Compound; Space group; Case; Functional; Result
CdNiAu4; P4/mmm; -; GGA-PBEsol; enthalpy of formation -0.04 eV atom⁻¹
Ga5IrZr; P4/mmm; +2% biaxial strain in the (001) plane; MACE-MPA-0 (machine-learned potential); "E_strained − E_unstrained 6.652 meV/atom; average in-plane stress (tensile positive) 2.967 GPa"